formula	symmetry	system	functional	remark	result
a-In–Ga–Zn–O with cation ratio In:Ga:Zn = 3:2:1	-	O atom (bonded to 2 In, 1 Ga and 1 Zn; 3.56 Å from the defect) at interstitial H (charge -1; as a hydroxyl; nearest metals Ga at 2.3 Å, Zn at 2.5 Å, Ga at 2.6 Å, In at 2.8 Å and In at 2.8 Å)	LAK on r²SCAN geometries	such values missed their lab check; a learned potential made the glass; metals trap two of the electrons, and in HSE06 such forms are almost never as stable as charge +1; includes a lasting rearrangement of the glass	¹⁷O NMR quadrupolar coupling parameter C_Q -1.58 MHz
zinc-blende BP	F-43m	interstitial Na	hybrid DFT (HSE06)	a lower state may be missing; this method missed its lab check	most positive stable charge state 1 e; minimum stable charge state 0.00 e
ZrBr₂ + Cl⁻ channel of DEA to gaseous ZrClBr₂	-	-	B2GP-PLYP-D3(BJ)//ωB97X-D3(BJ)	not checked against measurements	thermodynamic threshold (T = 0 K) 1.75 eV
reaction Co(iPr-dad)* → Co(CH3CH(CH3)NCHCHNC(CH3)CH3)* + H* on Al/Co-terminated CoAl(110)	-	iPr-dad: 1,4-diisopropyl-1,4-diazabutadiene	harmonic transition-state theory on rev-vdW-DF2	this method missed its lab check on barriers	log10 of the rate constant of the forward reaction in s⁻¹ at 200 °C 12.5; log10 of the rate constant of the forward reaction in s⁻¹ at 300 °C 12.6; log10 of the rate constant of the forward reaction in s⁻¹ at 400 °C 12.6; base-10 logarithm of the per-site reverse rate constant in s⁻¹ at 300 °C and unit coverages 8.0
gaseous SeO2(OH)	-	name: hydroxodioxoselenium	ωB97M-V without VV10//ωB97X-D3(BJ)	-	electric dipole moment 2.59 D
a free-standing (001) film of 6 cation layers cut from polar orthorhombic (Pca21) ZrO2	-	polar axis c, with 1 × (O replaced by 2 F) on each face per 27 Å² cell, faces named by its polarization as cut	r²SCAN+rVV10	not checked against measurements; the film left that phase as it relaxed, and what it became depends on the search	excess stress per surface in the direction of the 5.06 Å cell edge (positive values tensile) -1.54 N/m; excess stress per surface transverse to the 5.06 Å cell edge (positive values tensile) 2.12 N/m; magnitude of the shear component of the excess stress per face along the 5.06 Å axis 0.76 N/m
β-Si3N4(10-10) with 4.5 NH2 and 4.5 NH per nm²	-	band of the Si-N stretch of NH2 bonded to Si (mixed with the motion of the slab's own bonds; 3 modes per cell), 1.3 nm² cell	HSE06-D3(BJ)	such values missed their lab check in r2SCAN+rVV10	mean harmonic wavenumber weighted by IR intensity 875 cm-1
AuAl₂	Fm3̄m	interstitial hydrogen (Hᵢ) diffusion	r²SCAN+rVV10 on rescaled r²SCAN geometries	not checked against measurements	migration barrier for 3D diffusion without ZPE correction 0.10 eV; E_m for 3D diffusion (incl. r2SCAN ZPE) 0.04 eV